Computed values

ferroelectric orthorhombic HfO$_2$, silicon–hydrogen defect pair (Si$_\text{Hf}$–H$_\text{i}$), charge 0, spin 1/2, about C1 symmetry, nucleus: H with 1 O at 1.00 Å and 1 Hf at 2.57 Å, part of the defect, 1.88 Å from the atom with the most spin; PBEsol on HSE06 geometries (remark: this charge is never the stable one; the electron may be partly the host's own); isotropic component of the ¹H hyperfine tensor 18.4 MHz; ¹H dipolar hyperfine coupling T (A∥ = a$_{iso}$ + 2T) 32.1 MHz; N↑ − N↓ in the atom's Voronoi cell 0.210 electrons
W monomer on Al(111) with a quarter of the first-layer atoms replaced by Zn; r2SCAN+rVV10 (remark: a lower site may have been missed; functionals disagree on its spin; the added element's arrangement is assumed); shortest interatomic distance to Al at the top of the lowest hopping barrier 2.52 Å; height h at the TS of the most favorable hop, above the top atom of the clean surface 1.90 Å; adatom local spin magnetic moment, magnitude, by Hirshfeld analysis at the saddle of the minimum-barrier hop 2.92 Bohr magnetons
β-Ga2O3 (space group C2/m), F on O's site next to Fe on Ga's site, charge 0, spin 2, on the O site with 3 Ga at a mean 1.91 Å and the Ga site with 6 O at a mean 2.00 Å, about C1 symmetry; r2SCAN on HSE06 geometries; total spin population on the F atoms 0.03 electrons; total spin population on the Fe atoms 3.65 electrons; total spin population on the Ga atoms 0.02 electrons; total spin population on the O atoms 0.30 electrons
a free-standing (101) film of 6 cation layers cut from tetragonal (P42/nmc) Hf0.5Zr0.5O2, indexed on a 3.6 × 3.6 × 5.2 Å cell, Hf and Zr in alternate planes, 1×2 cell, bare, doped with 2 Y for Hf and 1 O vacancy per 90 Å² cell, dopants in the second cation layer at the face with the lower vacuum level before doping; r2SCAN+rVV10 (remark: not checked against measurements); average ECN of Y 7.7; mean distance from Y to its bonded neighbours 2.332 Å; average atoms-in-molecules (AIM) charge on yttrium 2.26 e; shortest interatomic distance d(Y–Y) 7.16 Å; closest Y-to-O-vacancy distance 3.99 Å; average change in bond vectors far from the dopants 0.03 Å
amorphous oxide of Ga and Zn in the atomic ratio 2:1, Ga atom (bonded to 5 O at 1.87 to 2.03 Å), quenched structure 7, no defects; r2SCAN with semicore states (remark: such values missed their lab check; a learned potential made the glass); ⁷¹Ga C_Q 30.5 MHz
a shorted capacitor of polar (Pca21) ZrO2 (111) between Ru(0001) electrodes, 6 cation planes thick, hcp Ru strained to fit the film, abrupt single-domain model, polarization counted from cubic fluorite, with 1/2 N added for each outermost cation at its top interface; RPBE on r2SCAN+rVV10 geometries (remark: not checked against measurements); ferroelectric modulation of the two-interface mean electron barrier (P↑ minus P↓) -0.03 eV; ΔE (P$_{up}$ state minus P$_{down}$ state) -0.36 J m-2
cleavage by HF in water of the Si-O bond linking Si(C$_2$H$_5$)(CH$_3$)$_2$ and OSiH$_3$ in a cluster model of a silylated oxide or low-k film, 3 extra explicit H2O, [etchant] = 1 M, direct route, no adduct; r2SCAN-D4/SMD//B3LYP-D4 (remark: this method missed its lab check); maximum Gibbs energy rise from the reactants or any minimum to a later transition state at 25 °C 99.2 kJ mol⁻¹; log10 of the pseudo-first-order Eyring rate constant per bond in s⁻¹ at 25 °C and 1 mol/L etchant -4.6
low-density a-InGaZnO$_4$ model with ρ = 5.24 g·cm⁻³, O atom (neighbours Ga at 1.85 Å (which has 4 O), Ga at 1.99 Å (5 O), In at 2.23 Å (6 O), In at 2.47 Å (5 O); 3.33 Å from the defect) at an O vacancy (charge +2; the missing O was bonded to 2 Ga and 1 Zn; nearest metals Zn at 2.3 Å, Ga at 2.5 Å, Ga at 2.7 Å, In at 3.3 Å and Ga at 3.8 Å); r2SCAN with half a core hole (remark: such values missed their lab check; a learned potential made the glass; includes a lasting rearrangement of the glass); defect-induced shift of the same atom's O K-edge onset -0.37 eV; defect-induced shift of the same atom's O K-edge absorption centroid 0.37 eV
solid Ti(C9H27Si4)(NMe2)3 (C9H27Si4 has SMILES C[Si](C)(C)[Si-]([Si](C)(C)C)[Si](C)(C)C), molecular crystal, space group R3c, 2 formula units per primitive cell, hypothetical packing copied from the Hf analogue; rev-vdW-DF2; density 1.104 g cm⁻³; lattice constant a 15.234 Å; lattice constant c 19.200 Å; wavenumber of the softest optical mode at Γ 18 cm^-1
amorphous In-Ga-Zn oxide (In:Ga:Zn = 3:1:1), In atom (bonded to 6 O; 2.60 Å from the defect) at an O vacancy holding two H (charge +2; as one H on metal and a hydroxyl; the missing O was bonded to 1 In and 2 Ga; nearest metals Ga at 1.9 Å, Ga at 2.2 Å, In at 2.8 Å, In at 3.4 Å and In at 3.5 Å); r²SCAN (remark: not checked against measurements; a learned potential made the glass; without the cell's charged background, about 0.2 eV higher per unit of positive charge; with the core hole its sign may differ); initial-state In 1s core-level shift (CLS) from the mean In binding energy in the defect-free film 0.22 eV; initial-state In 1s core-level binding energy shift relative to the same atom in the defect-free structure 0.43 eV
C (space group Fd-3m), Ti on C's site, charge +1, spin 1/2, about C1 symmetry, nucleus: C with 4 C at 1.53 to 1.55 Å, 3.63 Å from the atom with the most spin; DD-PBE0 on HSE06 geometries; ¹³C isotropic hyperfine parameter a$_{iso}$ 4.87 MHz; anisotropic ¹³C HFC A$_{aniso}$ (A∥ = A$_{iso}$ + 2A_aniso) 2.29 MHz; N↑ − N↓ in the atom's Voronoi cell 0.015 electrons
adatom of Zr on free-standing monolayer ZrNCl (β); dielectric-dependent range-separated hybrid r2SCAN (remark: a further charge may be stable); q at E$_F$ = E$_{VBM}$ + E$_g$/2 2 e; maximum stable charge state 2 e; minimum stable charge state 0.00 e
amorphous indium gallium zinc oxide with an atomic ratio of In:Ga:Zn = 4:1:1, In atom (neighbours O at 2.08, 2.12, 2.18, 2.23 and 2.62 Å; H at 1.84 Å; nearest metal In at 2.96 Å; 1.84 Å from the defect) at an O vacancy holding one H (charge +1; as H on metal; the missing O was bonded to 3 In; nearest metals In at 2.1 Å, In at 2.2 Å, In at 2.9 Å, In at 3.7 Å and In at 3.7 Å); r2SCAN ΔSCF (remark: not checked against measurements; a learned potential made the glass; without the cell's charged background, about 0.2 eV higher per unit of positive charge); core-electron binding energy shift ΔCEBE of In 3d from the In mean in the defect-free film 0.06 eV
N dangling bond (backed by two Si) near the interface of Si3N4 on GaN(1-100), 3.4 Å into the amorphous Si3N4 from interface 2, total charge 0, reaction: N• + H2 → N-H + H; HISS (remark: one path at one site in one model; the released atom ends up bonded, not free; not checked against measurements); initial-state energy relative to the isolated neutral dangling bond and gas-phase H$_2$ 0.45 eV
CH$_2$CHCHC(a) → CHCHCHC(a) + H(a) on the Rh(100) facet; r2SCAN+rVV10//rev-vdW-DF2 (remark: the same calculation in rev-vdW-DF2 missed its lab check); barrier height from the adsorbed reactant to the transition state 0.35 eV
amorphous oxide of In and Zn in the atomic ratio 5:1, O atom (bonded to 4 In; 2.95 Å from the defect) at an O vacancy (charge 0; the missing O was bonded to 3 In; nearest metals In at 1.8 Å, In at 1.9 Å, In at 2.2 Å, Zn at 3.4 Å and Zn at 3.5 Å); r²SCAN (remark: such values missed their lab check; a learned potential made the glass; it may ionize in a larger cell; includes a lasting rearrangement of the glass); NQCC C_Q for ¹⁷O -2.87 MHz; electric field gradient asymmetry parameter 0.71
diamond cubic Si (space group Fd$\bar{3}$m, #227), platinum–tellurium defect pair (Pt$_\text{Si}$–Te$_\text{Si}$), total spin moment of 0 μB in the +2 charge state and 1 μB in the +1 charge state; HSE06 (remark: such values missed their lab check); FWHM at 0 K of the luminescence from electron capture by a centre of charge +2 0.11 eV
3C-CSi (space group F$\bar{4}$3m, #216), silicon self-interstitial (Si$_\text{i}$), 3C host, spin-1/2 center in the +3 charge state, symmetry close to C_3v; PBEsol on HSE06 geometries (remark: the cell is far too small for this state); total spin population on the C atoms 0.26 electrons; total spin population on the Si atoms 0.74 electrons
amorphous In-Ga oxide (In:Ga = 1:1), In atom (neighbours O at 2.12, 2.15, 2.20 and 2.23 Å; H at 1.85 Å; nearest metal In at 3.30 Å; 1.85 Å from the defect) at an O vacancy holding one H (charge +1; as H on metal; the missing O was bonded to 2 In and 2 Ga; nearest metals Ga at 2.1 Å, In at 2.2 Å, Ga at 2.4 Å, In at 2.9 Å and In at 3.4 Å); HSE06 ΔSCF on r2SCAN geometries (remark: not checked against measurements; a learned potential made the glass; the structure isn't a minimum in HSE06; without the cell's charged background, about 0.2 eV higher per unit of positive charge); core-electron binding energy shift ΔCEBE of In 3d from the In mean in the defect-free film 0.56 eV
clean ($\bar{1}$11)-oriented monoclinic ZrO$_2$ surface, N atom (bonded to 2 C and Zr; one of 2 alike) of intact adsorbed Zr(NEtMe)4, adsorbate coverage of 0.75 per nm²; r2SCAN+rVV10; minimum N–C bond length 1.44 Å; max. N-C bond distance 1.46 Å; internuclear distance of the nitrogen-zirconium bond 2.10 Å; height h above the top non-H atom of the adsorbate-free slab 2.6 Å
(10$\bar{1}$0)-oriented GaN functionalized with a single NH$_2$ at every surface Ga site and a single H at every surface N site, reaction NH2* + H2O2 → OOH* + NH3 (surface group's replacement), slab area 0.99 nm² per cell; r2SCAN+rVV10; ZPE contribution to E$_a$ (from the adsorbed state) 0.03 eV; zero-point energy correction to the transition-state energy relative to the separated reactants 0.11 eV; ΔE$_{ZPE}$ for reactant adsorption before reaction 0.08 eV; zero-point energy correction to the reaction energy (separated reactants to separated products) -0.04 eV
alpha-Al2O3 (space group R-3c), Hf on Al's site next to N on O's site, charge -1, spin 1/2, about C1 symmetry, nucleus: O with 3 Al at 1.79 to 1.99 Å and 1 Hf at 2.08 Å, 2.08 Å from the atom with the most spin; r2SCAN on HSE06 geometries; N↑ − N↓ in the atom's Voronoi cell 0.072 electrons
Ni at the Σ7 (321)[-111] symmetric tilt grain boundary in fcc Cu, substituting for Cu, 4.18 solute atoms per nm²; LAK + Landauer transport (remark: the same calculation in r2SCAN missed its lab check on pure metals' clean boundaries; the solute hardly binds there; the solute's site lies off the boundary plane; may not be converged); change in specific resistance relative to the clean grain boundary 0.068 fΩ m²; Sharvin-corrected specific resistance 0.230 fΩ m²; electron reflection coefficient R (mean) 20.8 %; area-normalized Landauer conductance 0.9050 ×10¹⁵ S/m²
gaseous BMe(OMe)2, name: dimethoxy(methyl)borane; G0W0@ωB97X-D3(BJ)//ωB97X-D3(BJ) (remark: not checked against measurements); binding energy of occupied level 13, counted from the highest, with levels of like energy grouped 22.2 eV; binding energy of occupied level 14, counted from the highest, with levels of like energy grouped 22.9 eV; binding energy of occupied level 15, counted from the highest, with levels of like energy grouped 23.0 eV; binding energy of occupied level 16, counted from the highest, with levels of like energy grouped 31.2 eV; binding energy of occupied level 17, counted from the highest, with levels of like energy grouped 32.1 eV
substitutional F at the O site in a-InGaZnO with In:Ga:Zn = 5:1:3, first shell of the O site before the defect is introduced: Ga at 1.85 Å, Zn at 1.94 and 1.95 Å; HSE06 (remark: a learned potential made the glass; not checked against measurements; one site in one model; a lower form exists); Fermi level, counted upwards from the conduction band minimum, at which the ion takes two electrons and parts into a neutral O vacancy and a distant ion (charge +1) 1.09 eV
monoclinic (P21/c) HfO2 with Ga on 9.38% of the cation sites and V on 9.38% of the cation sites, stress-free, one quasi-random Hf26Ga3V3O64 cell; r2SCAN+rVV10; density 9.254 g cm⁻³; effective frequency of the polar phonons 322 cm^-1
orthorhombic Hf0.5Zr0.5O2(100) on amorphous SiO2, O atom (bonded to 1 Si at 1.62 Å, 1 Hf at 2.10 Å and 1 Zr at 2.42 Å; 3.1 Å from the defect's centre; at the interface) at an O vacancy with added 2 H (charge 0; 0.9 Å into the orthorhombic Hf0.5Zr0.5O2 from the interface) in a stack; r2SCAN ΔSCF on HSE06 geometries (remark: atoms' shifts narrowly missed their lab check; one small model of the interface; the alloy is an ordered stand-in); O 1s core-level shift (CLS) referenced to the same atom in the defect-free cell -0.28 eV
alpha-cristobalite SiO$_2$ (101) surface carrying 4.9 × 10¹⁴ single silanols/cm², band of the bend of OH bonded to Si (mixed with the Si-O stretch of OH bonded to Si; motion of the slab's own bonds; the lower in wavenumber of 2 such; 3 modes per cell) at the reacting site after the step Zn-O-H* + HfCl4 → Zn-O-HfCl3* + HCl (earlier: ZnMe2 binds at O-H and loses Me as CH4, then H2O replaces the grafted group's Me with OH, releasing CH4), supercell cross-section 1.6 nm²; r2SCAN+rVV10 (remark: such values missed their lab check in r2SCAN+rVV10; the product may have lower forms); minimum harmonic wavenumber among the band's modes 867 cm^-1; harmonic wavenumber of the highest mode in the band 917 cm^-1; harmonic wavenumber for polarization perpendicular to the surface 915 cm^-1; harmonic wavenumber for an electric field parallel to the surface 894 cm^-1
CoAl (space group Pm-3m), antisite disorder, long-range order parameter 0.51, where 1 is ordered and 0 random, begun with parallel moments, atoms at rest, averaged over directions, two spin channels in parallel; LDA + Kubo-Greenwood on PBEsol geometries (remark: not checked against measurements; spin mixing could raise it; functionals differ widely on it; a cell changed shape, which a film might not allow); residual (zero-temperature) resistivity 152 μΩ cm
bixbyite O$_3$Y$_2$, silicon–oxygen defect pair (Si$_\text{Y}$–O$_\text{i}$), lowest-energy configuration for each charge state; HSE06 (remark: not checked against measurements); ΔE$_{form}$ at ε$_{vol}$ = -1.5% (hydrostatic), q = +1, E$_F$ at VBM -47 meV; ΔE$_{form}$ at ε$_{vol}$ = +1.5% (hydrostatic), q = +1, E$_F$ at VBM 37 meV; change in defect formation energy at -2% biaxial strain in the (001) plane, most favorable orientation, charge state +1, Fermi level at the VBM -100 meV; change in defect formation energy at +2% biaxial strain in the (001) plane, most favorable orientation, charge state +1, Fermi level at the VBM 53 meV; change in defect formation energy at -1% strain under uniaxial stress along [110] for charge state +1, most favorable orientation, Fermi level at the VBM -57 meV; change in defect formation energy at +1% strain under uniaxial stress along [110] for charge state +1, most favorable orientation, Fermi level at the VBM -25 meV
bare WC(0001), ending in W, ordered monolayer of the amine C12H27N (R-NH2 → RNH2*, R = dodecyl), Γ = 4.55 molecules nm⁻², 1/cell; rev-vdW-DF2; number of tail bonds in the gauche conformation 0 per cell; average number of bonds anchoring the adsorbate to the surface 1 per molecule; bond length between the molecule's anchoring N atom and the substrate W 2.33 Å
amorphous oxide of In and Ga in the atomic ratio 1:5, O atom (bonded to 1 In and 2 Ga; 2.26 Å from the defect) at an O vacancy holding one H (charge +1; as H on metal; the missing O was bonded to 3 Ga; nearest metals Ga at 1.5 Å, Ga at 1.9 Å, Ga at 3.4 Å, Ga at 3.6 Å and Ga at 3.6 Å); HSE06 on r2SCAN geometries (remark: such values missed their lab check; a learned potential made the glass; includes a lasting rearrangement of the glass); NQCC C_Q for ¹⁷O 6.05 MHz